Simulation summary

gaseous In(NH2)3, name: triamidoindium / binary-encounter-Bethe (BEB) theory on G0W0 levels//ωB97X-D3(BJ) (remark: not checked against measurements) / σ_ion (total, electron impact, 10 eV): 0.228 Å² / σ_ion (total, electron impact, 12 eV): 1.00 Å² / σ_ion (total, electron impact, 15 eV): 2.49 Å² / σ_ion (total, electron impact, 20 eV): 5.14 Å² / σ_ion (total, electron impact, 30 eV): 8.88 Å² / σ_ion (total, electron impact, 50 eV): 12.3 Å²
amorphous oxide of Ga and Zn in the atomic ratio 1:2, Zn atom (bonded to 4 O; 3.79 Å from the defect) at interstitial H (charge -1; as a hydroxyl; nearest metals Zn at 2.4 Å, Zn at 2.4 Å, Zn at 2.4 Å, Zn at 2.7 Å and Ga at 2.9 Å) / HSE06 on r²SCAN geometries (remark: such values missed their lab check; a learned potential made the glass; it may ionize in a larger cell; metals trap two of the electrons, and in HSE06 such forms are almost never as stable as charge +1; includes a lasting rearrangement of the glass) / ⁶⁷Zn quadrupole coupling constant (C_Q): -10.8 MHz
reaction Si3H8* → SiH3SiH2SiH2* + H* on Si-terminated PtSi(011) (axes b < a < c) precovered with 3.8 CH2CHCH2 per nm², A = 1.58 nm² / rev-vdW-DF2 (remark: not checked against measurements) / surface reaction energy ΔE, each adsorbate in its own cell: -0.50 eV
an extra V atom in amorphous Ni50Zr50, relaxed from the largest voids, mean over sites / PBEsol on r²SCAN geometries (remark: not checked against measurements; a learned potential made the glass) / dissolution energy relative to bulk V: 0.65 eV / saddle-point solution energy of the lowest-barrier hop vs. bulk V: 1.49 eV